First-principles data

t-phase Hf0.5Zr0.5O2 (P42/nmc) with 3.12% Zn (cation-site basis) and 1.56% compensating O vacancies (O-site basis), clamped to the polar phase's (001) plane at 0% biaxial strain, in its own lowest orientation, one quasi-random Zr16Hf15ZnO63 cell; r2SCAN (remark: the same calculation in r2SCAN+rVV10 missed its lab check; the tetragonal cell is distorted, and is tetragonal only on average); mean static relative permittivity at constant strain 39.9; clamped static out-of-plane κ for a fourfold axis lying in the film plane 52.0; smallest principal static relative permittivity, strain-clamped 19.6; intermediate principal clamped static permittivity ε^S 47.4; highest principal static relative permittivity at constant strain 52.5
t-phase Hf0.5Zr0.5O2 (P42/nmc) with 12.5% La (cation-site basis) and 3.12% compensating O vacancies (O-site basis), stress-free, one quasi-random Hf14Zr14La4O62 cell; r²SCAN+rVV10 (remark: this method missed its lab check; the tetragonal cell is distorted, and is tetragonal only on average); mean static relative permittivity at constant strain 32.9; smallest principal static relative permittivity, strain-clamped 28.0; intermediate principal clamped static permittivity ε^S 32.4; highest principal static relative permittivity at constant strain 38.4
P21/c monoclinic phase of HfO2 with In dopants at 6.25% of cation sites and charge-neutralizing O vacancies at 1.56% of sites, clamped to the polar phase's (001) plane at -2% biaxial strain, in its own lowest orientation, one quasi-random Hf30In2O63 cell; LDA (remark: not checked against measurements); mean static relative permittivity at constant strain 16.5; strain-clamped static relative permittivity normal to the film, longest cell axis out of plane and unique twofold axis in plane 14.3; average high-frequency dielectric constant ε_∞ 4.98; smallest principal static relative permittivity, strain-clamped 14.0; intermediate principal clamped static permittivity ε^S 17.3; highest principal static relative permittivity at constant strain 18.2
HfO2 in the polar orthorhombic Pca2_1 structure with Al replacing 12.5% and Ti replacing 6.25% of the cations, charge-balanced by vacancies on 3.12% of the O sites, stress-free, one quasi-random Hf26Al4Ti2O62 cell; r2SCAN (remark: the polar phase is strongly distorted); mean static relative permittivity at constant strain 28.4; ε_aa(0) at fixed strain, a being the long axis 19.8; static dielectric constant along b at fixed strain 27.8; static dielectric constant along the polar c axis at fixed strain 37.5
t-phase HfO2 (P42/nmc) with 3.12% Mg (cation-site basis) and 1.56% compensating O vacancies (O-site basis), clamped to the polar phase's (111) plane at +2% biaxial strain, in its own lowest orientation, one quasi-random Hf31MgO63 cell; LDA (remark: the same calculation in r2SCAN+rVV10 missed its lab check; the tetragonal cell is distorted, and is tetragonal only on average; linear only in small fields); mean static relative permittivity at constant strain 30.3; static permittivity normal to the film at fixed strain, with its fourfold axis at about 55° to the film's normal 26.6; smallest principal static relative permittivity, strain-clamped 18.8; intermediate principal clamped static permittivity ε^S 28.0; highest principal static relative permittivity at constant strain 44.2
HfO2 in the polar orthorhombic Pca2_1 structure with Y replacing 6.25% and Si replacing 3.12% of the cations, charge-balanced by vacancies on 1.56% of the O sites, stress-free, one quasi-random Hf29Y2SiO63 cell; HSE06; mean static relative permittivity at constant strain 21.0; ε_aa(0) at fixed strain, a being the long axis 18.2; static dielectric constant along b at fixed strain 22.4; static dielectric constant along the polar c axis at fixed strain 22.5
monoclinic (P21/c) HfO2 with Zr on 25% of the cation sites, the dopants successively filling adjacent cation planes perpendicular to the polar phase's b axis, stress-free, Hf24Zr8O64 cell; r²SCAN+rVV10; mean static relative permittivity at constant strain 17.9; smallest principal static relative permittivity, strain-clamped 14.7; intermediate principal clamped static permittivity ε^S 18.6; highest principal static relative permittivity at constant strain 20.4
K/Ta co-substituted Sr3Ti2O7 (Ruddlesden-Popper phase, 2 K replacing Sr and 2 Ta replacing Ti in 2 f.u.), lowest arrangement found, stress-free, space group C2, the ideal Ruddlesden-Popper cell's axes a ≤ b, single domain at 0 K and fixed strain; PBEsol (remark: the same calculation in r2SCAN+rVV10 missed its lab check; a very soft mode makes the permittivity uncertain along one axis; the cell is polar, so this may be a frozen ferroelectric's response); directionally averaged static relative permittivity ε_r 110; total (electronic + ionic) dielectric constant along a 159; static κ along the b axis 156; static permittivity parallel to the c axis 15.4
monoclinic (P21/c) ZrO2 with Al on 3.12% of the cation sites, Gd on 3.12% of the cation sites and compensating vacancies on 1.56% of the O sites, stress-free, one quasi-random Zr30AlGdO63 cell; PBEsol; mean static relative permittivity at constant strain 20.8; smallest principal static relative permittivity, strain-clamped 17.6; intermediate principal clamped static permittivity ε^S 21.9; highest principal static relative permittivity at constant strain 22.9
Si-doped monoclinic HfO2 (P21/c) with 6.25% of cation sites substituted, clamped to the polar phase's (001) plane at -3% biaxial strain, in its own lowest orientation, one quasi-random Hf30Si2O64 cell; PBEsol (remark: not checked against measurements); mean static relative permittivity at constant strain 17.9; strain-clamped static relative permittivity normal to the film, longest cell axis out of plane and unique twofold axis in plane 15.4; average high-frequency dielectric constant ε_∞ 4.94; smallest principal static relative permittivity, strain-clamped 15.1; intermediate principal clamped static permittivity ε^S 18.8; highest principal static relative permittivity at constant strain 19.9
monoclinic (P21/c) Hf0.25Zr0.75O2 with Ge on 6.25% of the cation sites, stress-free, one quasi-random Zr23Hf7Ge2O64 cell; HSE06; mean static relative permittivity at constant strain 19.0; smallest principal static relative permittivity, strain-clamped 16.5; intermediate principal clamped static permittivity ε^S 19.4; highest principal static relative permittivity at constant strain 21.0
tetragonal (P42/nmc) ZrO2 with Mg on 3.12% of the cation sites and compensating vacancies on 1.56% of the O sites, clamped to the polar phase's (001) plane at 0% biaxial strain, in its own lowest orientation, one quasi-random Zr31MgO63 cell; r²SCAN+rVV10 (remark: this method missed its lab check); mean static relative permittivity at constant strain 52.0; clamped static out-of-plane κ for a fourfold axis lying in the film plane 69.0; smallest principal static relative permittivity, strain-clamped 18.7; intermediate principal clamped static permittivity ε^S 65.3; highest principal static relative permittivity at constant strain 72.0
perovskite SrTiO3 with 1 Sc for Ti and 1 interstitial H in 8 formula units, lowest arrangement found, stress-free, space group P1, pseudocubic axes a ≤ b ≤ c, single domain at 0 K and fixed strain; r²SCAN+rVV10 with PBEsol's Born charges and ε∞ (remark: this method missed its lab check; a very soft mode makes the permittivity uncertain along one axis; the cell is polar, so this may be a frozen ferroelectric's response; omits the quantum motion that keeps real SrTiO3 non-polar); directionally averaged static relative permittivity ε_r 268; total (electronic + ionic) dielectric constant along a 123; static κ along the b axis 620; static permittivity parallel to the c axis 60.9
rutile TiO2 with 1 Be for Ti and 2 F for O in 16 formula units, lowest arrangement found, stress-free, space group P1, the ideal rutile cell's axes a ≤ b, single domain at 0 K and fixed strain; PBEsol (remark: the same calculation in r2SCAN+rVV10 missed its lab check; the rutile cell is partly reconstructed; the rutile cell can't hold a distortion that may lower it; undoped rutile TiO2 comes out much too soft); directionally averaged static relative permittivity ε_r 151; total (electronic + ionic) dielectric constant along a 111; static κ along the b axis 144; static permittivity parallel to the c axis 199
Pca2_1 HfO2:Mo with 12.5% Mo and 6.25% charge-compensating vacancies, both on the cation sublattice, stress-free, one quasi-random Hf26Mo4O64 cell; LDA; mean static relative permittivity at constant strain 24.5; ε_aa(0) at fixed strain, a being the long axis 21.3; static dielectric constant along b at fixed strain 26.0; static dielectric constant along the polar c axis at fixed strain 26.4
Hf0.5Zr0.5O2 in the polar orthorhombic Pca2_1 structure with La replacing 3.12% and Gd replacing 3.12% of the cations, charge-balanced by vacancies on 1.56% of the O sites, stress-free, one quasi-random Hf15Zr15LaGdO63 cell; r²SCAN+rVV10; mean static relative permittivity at constant strain 23.4; ε_aa(0) at fixed strain, a being the long axis 20.6; static dielectric constant along b at fixed strain 24.4; static dielectric constant along the polar c axis at fixed strain 25.2
ZrO2 with the monoclinic P21/c structure and dual cation substitution by Y (12.5%) and Nb (12.5%), stress-free, one quasi-random Zr24Y4Nb4O64 cell; r²SCAN+rVV10; mean static relative permittivity at constant strain 21.3; smallest principal static relative permittivity, strain-clamped 16.9; intermediate principal clamped static permittivity ε^S 22.6; highest principal static relative permittivity at constant strain 24.5
anatase-type TiO2 with Ti-site co-doping by 1 Al and 1 P per 16 formula units, lowest arrangement found, stress-free, space group P1, the ideal anatase cell's axes a ≤ b, single domain at 0 K and fixed strain; r²SCAN+rVV10 with PBEsol's Born charges and ε∞ (remark: this method missed its lab check; the cell is polar, so this may be a frozen ferroelectric's response); directionally averaged static relative permittivity ε_r 37.5; total (electronic + ionic) dielectric constant along a 46.9; static κ along the b axis 43.6; static permittivity parallel to the c axis 22.0
anatase-phase TiO2 in which hafnium replaces 4 of the titanium atoms in 8 formula units, one quasi-random cell, stress-free, space group P21, the ideal anatase cell's axes a ≤ b, single domain at 0 K and fixed strain; PBEsol (remark: the same calculation in r2SCAN+rVV10 missed its lab check; the cell is polar, so this may be a frozen ferroelectric's response); directionally averaged static relative permittivity ε_r 40.6; total (electronic + ionic) dielectric constant along a 49.8; static κ along the b axis 49.8; static permittivity parallel to the c axis 22.1
P21/c monoclinic phase of Hf0.5Zr0.5O2 with Mg dopants at 3.12% of cation sites and charge-neutralizing O vacancies at 1.56% of sites, clamped to the polar phase's (111) plane at +2% biaxial strain, in its own lowest orientation, one quasi-random Zr16Hf15MgO63 cell; PBEsol (remark: not checked against measurements); mean static relative permittivity at constant strain 20.4; static ε^S_33 in the film frame, long axis at ~55° and twofold axis at ~55° to the film normal, normal within the obtuse monoclinic angle 21.3; average high-frequency dielectric constant ε_∞ 5.22; smallest principal static relative permittivity, strain-clamped 17.0; intermediate principal clamped static permittivity ε^S 21.6; highest principal static relative permittivity at constant strain 22.4
monoclinic (P21/c) HfO2 with Ti on 6.25% of the cation sites, clamped to the polar phase's (001) plane at -3% biaxial strain, in its own lowest orientation, one quasi-random Hf30Ti2O64 cell; r2SCAN (remark: not checked against measurements); mean static relative permittivity at constant strain 17.8; strain-clamped static relative permittivity normal to the film, longest cell axis out of plane and unique twofold axis in plane 15.2; average high-frequency dielectric constant ε_∞ 4.72; smallest principal static relative permittivity, strain-clamped 14.6; intermediate principal clamped static permittivity ε^S 18.8; highest principal static relative permittivity at constant strain 19.9
polar orthorhombic (Pca21) ZrO2 with Si on 6.25% of the cation sites, (111) film at -2% biaxial strain, one quasi-random Zr30Si2O64 cell; r²SCAN+rVV10 (remark: not checked against measurements; the polar phase is strongly distorted; linear only in small fields); mean static relative permittivity at constant strain 31.6; film k value (static, out-of-plane, fixed strain) 33.6; ε_aa(0) at fixed strain, a being the long axis 19.3; static dielectric constant along b at fixed strain 30.2; static dielectric constant along the polar c axis at fixed strain 45.5
t-phase ZrO2 (P42/nmc) with 12.5% In (cation-site basis) and 3.12% compensating O vacancies (O-site basis), stress-free, one quasi-random Zr28In4O62 cell; r²SCAN+rVV10 (remark: this method missed its lab check); mean static relative permittivity at constant strain 43.9; smallest principal static relative permittivity, strain-clamped 20.5; intermediate principal clamped static permittivity ε^S 49.4; highest principal static relative permittivity at constant strain 61.6
tetragonal HfO2 (P42/nmc) in which aluminum takes 12.5% of the metal sites by successively filling neighboring metal planes normal to the polar phase's c axis and is compensated by vacancies at 3.12% of the oxygen positions, stress-free, Hf28Al4O62 cell; HSE06 (remark: the same calculation in r2SCAN+rVV10 missed its lab check; the tetragonal cell is distorted, and is tetragonal only on average); mean static relative permittivity at constant strain 23.8; smallest principal static relative permittivity, strain-clamped 16.4; intermediate principal clamped static permittivity ε^S 23.2; highest principal static relative permittivity at constant strain 31.7
P21/c monoclinic phase of HfO2 with Sm dopants at 18.8% of cation sites and charge-neutralizing O vacancies at 4.69% of sites, stress-free, one quasi-random Hf26Sm6O61 cell; HSE06; mean static relative permittivity at constant strain 17.1; smallest principal static relative permittivity, strain-clamped 15.2; intermediate principal clamped static permittivity ε^S 17.5; highest principal static relative permittivity at constant strain 18.4
P42/nmc Hf0.5Zr0.5O2 containing 4.69% uncompensated V_O per O site, stress-free, one quasi-random Hf16Zr16O61 cell; PBEsol (remark: the same calculation in r2SCAN+rVV10 missed its lab check); mean static relative permittivity at constant strain 62.3; smallest principal static relative permittivity, strain-clamped 19.6; intermediate principal clamped static permittivity ε^S 77.9; highest principal static relative permittivity at constant strain 89.4
rutile TiO2 with 4 Zr for Ti in 8 formula units, one quasi-random cell, stress-free, space group P1, the ideal rutile cell's axes a ≤ b, single domain at 0 K and fixed strain; PBEsol (remark: the same calculation in r2SCAN+rVV10 missed its lab check; the cell is polar, so this may be a frozen ferroelectric's response; undoped rutile TiO2 comes out much too soft); directionally averaged static relative permittivity ε_r 136; total (electronic + ionic) dielectric constant along a 134; static κ along the b axis 124; static permittivity parallel to the c axis 150
polar orthorhombic (Pca21) Hf0.5Zr0.5O2 with Al on 12.5% of the cation sites, Ge on 6.25% of the cation sites and compensating vacancies on 3.12% of the O sites, stress-free, one quasi-random Hf13Zr13Al4Ge2O62 cell; LDA (remark: the cell is held, and may deform if free); mean static relative permittivity at constant strain 22.8; ε_aa(0) at fixed strain, a being the long axis 19.0; static dielectric constant along b at fixed strain 23.8; static dielectric constant along the polar c axis at fixed strain 25.6
P42/nmc-phase HfO2 with 12.5% La and 6.25% Ce cation substitution, compensated by vacancies on 3.12% of the O sites, stress-free, one quasi-random Hf26La4Ce2O62 cell; PBEsol (remark: the same calculation in r2SCAN+rVV10 missed its lab check; the tetragonal cell is distorted, and is tetragonal only on average; the cell is held, and may deform if free); mean static relative permittivity at constant strain 29.1; smallest principal static relative permittivity, strain-clamped 26.2; intermediate principal clamped static permittivity ε^S 30.0; highest principal static relative permittivity at constant strain 31.1
t-phase ZrO2 (space group P42/nmc) with 6.25 cation% Ti, clamped to the polar phase's (111) plane at -2% biaxial strain, in its own lowest orientation, one quasi-random Zr30Ti2O64 cell; PBEsol (remark: the same calculation in r2SCAN+rVV10 missed its lab check; linear only in small fields); mean static relative permittivity at constant strain 46.1; static permittivity normal to the film at fixed strain, with its fourfold axis at about 55° to the film's normal 57.4; smallest principal static relative permittivity, strain-clamped 20.4; intermediate principal clamped static permittivity ε^S 46.3; highest principal static relative permittivity at constant strain 71.5
Si-doped monoclinic Hf0.5Zr0.5O2 (P21/c) with 6.25% of cation sites substituted, clamped to the polar phase's (001) plane at 0% biaxial strain, in its own lowest orientation, one quasi-random Hf15Zr15Si2O64 cell; r2SCAN (remark: not checked against measurements; the monoclinic phase is strongly distorted); mean static relative permittivity at constant strain 18.3; static relative permittivity perpendicular to the film, strain fixed, long and twofold axes in-plane 21.1; average high-frequency dielectric constant ε_∞ 4.61; smallest principal static relative permittivity, strain-clamped 15.6; intermediate principal clamped static permittivity ε^S 18.0; highest principal static relative permittivity at constant strain 21.2
rutile TiO2 with 1 Ti replaced by Y and 1 by V in a supercell of 8 formula units, lowest arrangement found, stress-free, space group Cm, the ideal rutile cell's axes a ≤ b, single domain at 0 K and fixed strain; PBEsol (remark: the same calculation in r2SCAN+rVV10 missed its lab check; functionals give different forms of the rutile cell; the cell is polar, so this may be a frozen ferroelectric's response; undoped rutile TiO2 comes out much too soft); directionally averaged static relative permittivity ε_r 64.0; total (electronic + ionic) dielectric constant along a 55.4; static κ along the b axis 55.4; static permittivity parallel to the c axis 81.0